crystal; symmetry; functional; result
rhombohedral Sc2MoS; R-3m; SCAN; net magnetic moment 0.33 μB/atom
trigonal V2Cu; P-3m1; PET-OMat-S (machine-learned potential); volume 13.0 Å³/atom
triclinic Na2Mo2O7; P-1; SevenNet-0 (machine-learned potential); "shear modulus (Hill average) 11.73 GPa; Young's modulus (Hill average) 32.11 GPa; Poisson's ratio (Hill average) 0.369; longitudinal speed of sound in a polycrystal 4.014 km/s; transverse speed of sound in a polycrystal 1.831 km/s; elastic Debye temperature 248.6 K"
trigonal Ga4NP3; P3m1; r2SCAN meta-GGA; "lattice constant a 3.696 Å; lattice constant c 12.15 Å; density 4.457 g/cm³; mean distance to the nearest neighbour 2.204 Å; shortest distance from Ga to its first shell of neighbours 1.961 Å; longest distance from Ga to its first shell of neighbours 2.360 Å"